{"compound": "Ca-Mg-Pd compound Ca₃MgPd₈", "space_group": "P1", "system": "neutral vacancy on the calcium sublattice (V_{Ca}) (next to 4 Ca and 12 Pd), 36-atom simulation cell", "method": "DFT-r2SCAN", "density of states within about 0.4 eV of the Fermi level [states/eV per atom]": 0.498}
{"compound": "zirconium tantalum nitride Zr₃TaN₄", "space_group": "R3̄m", "method": "r2SCAN+SOC", "density of states within about 0.4 eV of the Fermi level [states/eV per atom]": 0.342}